{"compound": "monoclinic ordered Bi2S0.5Te2.5", "space_group": "Cm, no. 8", "method": "r2SCAN+D3(BJ)", "electron effective mass [mₑ]": 0.17}
{"compound": "orthorhombic ordered Cd0.5Mg0.5Se", "space_group": "Cmc2_1, no. 36", "method": "TM", "electron effective mass [mₑ]": 0.14}
{"compound": "triclinic AlInS5Te", "space_group": "P1, no. 1", "method": "DFT (PBEsol)", "electron effective mass [mₑ]": 0.83}
{"compound": "rhombohedral Hg2Mg3SeTe4", "space_group": "R3m, no. 160", "method": "DFT (PBEsol)", "electron effective mass [mₑ]": 0.05}
{"compound": "orthorhombic BiLi9Sb2", "space_group": "Immm, no. 71", "system": "ε_biax = -0.75% in the (001) plane", "method": "mTASK", "remark": "doubtful", "electron effective mass [mₑ]": 0.39}
{"compound": "vacancy-ordered double perovskite Cl6PtRb2", "system": "ε_biax = +0.5% in the (001) plane", "method": "DFT (PBEsol)", "remark": "doubtful", "electron effective mass [mₑ]": 0.70}
{"compound": "rhombohedral Mg6SSe6Sn", "space_group": "R3m, no. 160", "method": "DFT (PBEsol)", "electron effective mass [mₑ]": 0.28}
{"compound": "monoclinic In3S6Sb", "space_group": "P2_1/m, no. 11", "method": "DFT (PBEsol)", "electron effective mass [mₑ]": 0.36}
{"compound": "monoclinic C12H12S4", "space_group": "P2_1/c, no. 14", "system": "at 8 GPa", "method": "SCAN", "electron effective mass [mₑ]": 3.87}
{"compound": "cubic H6Rb3Rh", "space_group": "Fm-3m, no. 225", "system": "at 6 GPa", "method": "DFT (r2SCAN)", "electron effective mass [mₑ]": 0.57}
{"compound": "Al3GaS4F4", "space_group": "P3m1", "method": "HSEsol", "electron effective mass [mₑ]": 0.35}
{"compound": "rhombohedral HS2Ta", "space_group": "R3m, no. 160", "method": "DFT (r2SCAN)", "electron effective mass [mₑ]": 0.66}
{"compound": "tetragonal OSr2Te", "space_group": "P4/nmm, no. 129", "system": "at 8 GPa", "method": "DFT (LDA)", "electron effective mass [mₑ]": 0.28}
{"compound": "trigonal AlO3Si", "space_group": "P-31m, no. 162", "method": "DFT (r2SCAN)", "remark": "doubtful", "electron effective mass [mₑ]": 2.42}
{"compound": "AgCuAl2S4", "space_group": "I-42m", "system": "at 20 GPa", "method": "hybrid DFT (HSE06)", "electron effective mass [mₑ]": 0.44}
{"compound": "cubic BeGaIrTi", "space_group": "F-43m, no. 216", "method": "DFT (r2SCAN)", "electron effective mass [mₑ]": 3.36}
{"compound": "orthorhombic PbSe", "space_group": "Cmcm, no. 63", "system": "in the unit cell of PbS", "measured": "unstrained PbSe (Fm-3m): electron mass = 0.07 m_e (300 K)", "method": "rev-vdW-DF2", "electron effective mass [mₑ]": 0.16}
{"compound": "trigonal AlGa3SSe3", "space_group": "P3m1, no. 156", "method": "r2SCAN+D3(BJ)", "electron effective mass [mₑ]": 0.56}
{"compound": "monoclinic AgMnNaTe2", "space_group": "Cm, no. 8", "system": "at 1 GPa", "method": "DFT (PBEsol)", "electron effective mass [mₑ]": 2.09}
{"compound": "triclinic C8H9ClN2O3", "space_group": "P-1, no. 2", "method": "HSE03+SOC", "remark": "doubtful", "electron effective mass [mₑ]": 5.25}
{"compound": "rhombohedral KRhSe2", "space_group": "R-3m, no. 166", "system": "uniaxial strain ∥ [0001]: +2%", "method": "MVS", "electron effective mass [mₑ]": 0.37}
{"compound": "orthorhombic CO2", "space_group": "Pnma, no. 62", "method": "DFT (LDA)", "electron effective mass [mₑ]": 1.07}
{"compound": "NaCuCdS2", "space_group": "P3m1", "system": "at 1.5 GPa", "method": "r2SCAN+rVV10", "electron effective mass [mₑ]": 0.18}
{"compound": "NaBr", "space_group": "P63/mmc", "system": "at 3 GPa", "method": "GLLB-SC", "electron effective mass [mₑ]": 0.42}
{"compound": "LaCuOSe", "space_group": "P4/nmm", "method": "DFT (r2SCAN)", "electron effective mass [mₑ]": 0.58}
{"compound": "Cs3NbO4", "space_group": "Imm2", "method": "HLE17", "electron effective mass [mₑ]": 0.64}
{"compound": "monoclinic CaS2", "space_group": "C2/c, no. 15", "method": "DFT (PBEsol)", "remark": "doubtful", "electron effective mass [mₑ]": 0.25}
{"compound": "monoclinic Br2S2Zr", "space_group": "C2/m, no. 12", "method": "r2SCAN+D3(BJ)", "remark": "doubtful", "electron effective mass [mₑ]": 1.85}
{"compound": "CaF2", "space_group": "Fm-3m", "system": "-1% uniaxial strain along [111]", "method": "DFT (PBEsol)", "electron effective mass [mₑ]": 0.55}
{"compound": "Cd2Zn5S5Se2", "space_group": "R3m", "method": "DFT (r2SCAN)", "electron effective mass [mₑ]": 0.16}
{"compound": "monoclinic AlKSe2", "space_group": "C2/c, no. 15", "system": "in the unit cell of KFeSe2", "method": "DFT (PBEsol)", "electron effective mass [mₑ]": 0.57}
{"compound": "monoclinic C6Cl2N2S4", "space_group": "P2_1/c, no. 14", "method": "r2SCAN+D4", "electron effective mass [mₑ]": 1.53}